oxygen vacancy (V_O) close to the interface between amorphous SiO2 and amorphous InGaZnO4, distance to interface 2 = 0.7 Å, in a-InGaZnO4, nearest neighbors 1 × In, 1 × Si, 1 × Zn by r²SCAN (remark: one site in one model; one charge is only metastable; the glass itself may hold the carrier; a lower structure may be missing; the same calculation in HSE06 missed its lab check) -> ε(+2/0) − E_VBM, a-InGaZnO4 2.26 eV
oxygen vacancy (V_O) close to the interface between amorphous Al2O3 and amorphous InGaZnO4, at a depth of 5.1 Å in amorphous Al2O3 from interface 1, 4-fold coordinated by Al by HSE (remark: one site in one model; one charge is only metastable; this method missed its lab check) -> ε(+1/0) − E_VBM, a-InGaZnO4 3.32 eV, depth of the (+1/0) defect level below the conduction band edge of amorphous InGaZnO4 -0.70 eV, ε(+1/0) − E_VBM, a-Al2O3 3.11 eV, depth of the (+1/0) defect level below the conduction band edge of amorphous Al2O3 2.32 eV